First-principles data

At the r²SCAN level, a (0001) slab of ω-WB2 (W-terminated, with B beneath) shows a work function Φ of 4.82 eV.